ErPdSn (P-62m) | DFT-r2SCAN | absorption of a small sphere in water (400 to 700 nm): 15 μm²/μm³ | absorption of a small sphere in water (700 to 1350 nm): 3.0 μm²/μm³
Al6Zn2Ba (P4/mmm, #123) | DFT-r2SCAN | mean Bader basin volume (Ba): 26.8 Å³ | mean Bader basin volume (Zn): 22.3 Å³ | mean Bader basin volume (Al): 17.9 Å³
AuCuCs4As2 (C2/m, #12) | r²SCAN+rVV10 | mean Bader charge (Cs): 0.70 e | mean Bader charge (Cu): -0.09 e | mean Bader charge (Au): -0.59 e | mean Bader charge (As): -1.05 e
AgPb(CO3)2 (C2/c) | DFT-r2SCAN | mean electron effective mass: 2.00 m_e